{"compound": "Al-for-Ni substitution at the (110) twin boundary of MnP-structure NiSi", "system": "2.94 solute atoms per nm²", "method": "PBEsol + Landauer transport", "remark": "the same calculation in r2SCAN missed its lab check on pure metals' clean boundaries; the solute changed the boundary's structure; may not be converged", "specific resistance added to the clean boundary's [fΩ m²]": 0.080, "specific resistance [fΩ m²]": 1.23, "mean electron reflection probability [%]": 43.1, "Landauer conductance per area [×10¹⁵ S/m²]": 0.3508}
{"compound": "Cu substituting for Al at the asymmetric 31° grain boundary (-5 -3 4)/(-3 2 1) in θ-CuAl2", "system": "lowest arrangement found, 3.63 antisite atoms per nm²", "method": "LAK + Landauer transport", "remark": "the same calculation in r2SCAN missed its lab check on pure metals' clean boundaries; includes any change in the boundary's own structure", "specific resistance added to the clean boundary's [fΩ m²]": 0.129}
{"compound": "Mn at the Σ5 (210)[001] symmetric tilt grain boundary of Ir (fcc)", "system": "substituting for Ir, 3.03 solute atoms per nm²", "method": "PBEsol + Landauer transport", "remark": "the same calculation in r2SCAN missed its lab check on pure metals' clean boundaries; what a magnetic solute adds depends strongly on the functional; may not be converged", "specific resistance added to the clean boundary's [fΩ m²]": 0.103, "specific resistance [fΩ m²]": 0.551, "mean electron reflection probability [%]": 53.2, "Landauer conductance per area [×10¹⁵ S/m²]": 0.9657}
{"compound": "substitutional Sn on the Al site at the Σ5(310)[001] symmetric tilt grain boundary of CsCl-type RuAl", "system": "1.18 solute atoms per nm²", "method": "r2SCAN + Landauer transport", "remark": "this method missed its lab check on pure metals' clean boundaries; may not be converged", "specific resistance added to the clean boundary's [fΩ m²]": 0.080, "specific resistance [fΩ m²]": 2.48, "mean electron reflection probability [%]": 76.4, "Landauer conductance per area [×10¹⁵ S/m²]": 0.3084}
{"compound": "hcp Ru (10-12)[1-210] symmetrical tilt grain boundary containing Mn", "system": "substituting for Ru, 5.84 solute atoms per nm²", "method": "LDA + Landauer transport", "remark": "the same calculation in r2SCAN missed its lab check on pure metals' clean boundaries; the functionals differ widely on the added resistance; what a magnetic solute adds depends strongly on the functional; the functionals differ on the solute's moment; may not be converged; its magnetic state is unsure", "specific resistance added to the clean boundary's [fΩ m²]": -0.040, "specific resistance [fΩ m²]": 0.499, "mean electron reflection probability [%]": 46.5, "Landauer conductance per area [×10¹⁵ S/m²]": 0.9312}
{"compound": "Si-site Cu in the (112)[1-10] symmetric tilt GB of MoSi2 (C11b)", "system": "2.44 solute atoms per nm²", "method": "PBEsol + Landauer transport", "remark": "the same calculation in r2SCAN missed its lab check on pure metals' clean boundaries; may not be converged; sensitive to the cell, as the crystal has few channels", "specific resistance added to the clean boundary's [fΩ m²]": 9.1, "specific resistance [fΩ m²]": 22.8, "mean electron reflection probability [%]": 76.7, "Landauer conductance per area [×10¹⁵ S/m²]": 0.03366}
{"compound": "interstitial H at the asymmetric 52.2° grain boundary (3 -4 0)/(2 -11 10) (Σ75) in fcc Cu", "system": "site ranked 48 of 151 from the most stable by a learned potential, 1.04 solute atoms per nm²", "method": "r2SCAN + Landauer transport", "remark": "this method missed its lab check on pure metals' clean boundaries", "specific resistance added to the clean boundary's [fΩ m²]": 0.024, "specific resistance [fΩ m²]": 0.220, "mean electron reflection probability [%]": 20.4, "Landauer conductance per area [×10¹⁵ S/m²]": 0.9295}
{"compound": "Ru at the Σ13(510)[001] symmetric tilt GB in bcc Mo", "system": "substituting for Mo, 3.95 solute atoms per nm²", "method": "LAK + Landauer transport", "remark": "the same calculation in r2SCAN missed its lab check on pure metals' clean boundaries; may not be converged", "specific resistance added to the clean boundary's [fΩ m²]": 0.083, "specific resistance [fΩ m²]": 0.708, "mean electron reflection probability [%]": 45.8, "Landauer conductance per area [×10¹⁵ S/m²]": 0.6470}
{"compound": "H interstitial at the Σ5 (310)[001] symmetric tilt GB of L12 Al3Sc", "system": "1.89 solute atoms per nm²", "method": "r2SCAN + Landauer transport", "remark": "this method missed its lab check on pure metals' clean boundaries; may not be converged", "specific resistance added to the clean boundary's [fΩ m²]": 0.13, "specific resistance [fΩ m²]": 1.92, "mean electron reflection probability [%]": 52.6, "Landauer conductance per area [×10¹⁵ S/m²]": 0.2742}
{"compound": "interstitial H at the Σ3 (111)[1-10] symmetric tilt grain boundary in CsCl-type NiAl", "system": "1.76 solute atoms per nm²", "method": "PBEsol + Landauer transport", "remark": "the same calculation in r2SCAN missed its lab check on pure metals' clean boundaries; may not be converged", "specific resistance added to the clean boundary's [fΩ m²]": 0.006, "specific resistance [fΩ m²]": 0.685, "mean electron reflection probability [%]": 42.6, "Landauer conductance per area [×10¹⁵ S/m²]": 0.6222}
{"compound": "Cl on the Co site at the Σ11 (113)[1-10] symmetric tilt grain boundary of fluorite-structured CoSi2", "system": "2.13 solute atoms per nm²", "method": "PBEsol + Landauer transport", "remark": "the same calculation in r2SCAN missed its lab check on pure metals' clean boundaries; the solute changed the boundary's structure", "specific resistance added to the clean boundary's [fΩ m²]": 0.97, "specific resistance [fΩ m²]": 2.82, "mean electron reflection probability [%]": 69.5, "Landauer conductance per area [×10¹⁵ S/m²]": 0.2465}
{"compound": "O at the asymmetric 82° grain boundary (-1 3 -2)/(-1 0 1) in C54 TiSi2", "system": "lowest arrangement found, 4.97 solute atoms per nm², with a the shortest axis and c the longest", "method": "PBEsol + Landauer transport", "remark": "the same calculation in r2SCAN missed its lab check on pure metals' clean boundaries; the solute changed the boundary's structure; a lower structure may exist", "specific resistance added to the clean boundary's [fΩ m²]": 0.4, "specific resistance [fΩ m²]": 2.41, "mean electron reflection probability (incident from the (-1 3 -2) grain) [%]": 60.0, "mean electron reflection probability (incident from the (-1 0 1) grain) [%]": 61.0, "Landauer conductance per area [×10¹⁵ S/m²]": 0.2515}
{"compound": "Zn at the Σ11 (113)[1-10] symmetric tilt grain boundary in fcc Rh", "system": "substituting for Rh, 2.78 solute atoms per nm²", "method": "r2SCAN + Landauer transport", "remark": "this method missed its lab check on pure metals' clean boundaries; may not be converged", "specific resistance added to the clean boundary's [fΩ m²]": 0.122, "specific resistance [fΩ m²]": 0.316, "mean electron reflection probability [%]": 42.7, "Landauer conductance per area [×10¹⁵ S/m²]": 1.353}
{"compound": "O interstitial at the Σ27 boundary joining (1 -4 1) and (-11 -4 5) planes of two bcc W grains, asymmetric, misorientation 35.4°", "system": "site ranked 29 of 88 from the most stable by a learned potential, 0.78 solute atoms per nm²", "method": "LAK + Landauer transport", "remark": "the same calculation in r2SCAN missed its lab check on pure metals' clean boundaries; the solute changed the boundary's structure", "specific resistance added to the clean boundary's [fΩ m²]": 0.090, "specific resistance [fΩ m²]": 1.75, "mean electron reflection probability (incident from the (1 -4 1) grain) [%]": 57.5, "mean electron reflection probability (incident from the (-11 -4 5) grain) [%]": 55.8, "Landauer conductance per area [×10¹⁵ S/m²]": 0.3246}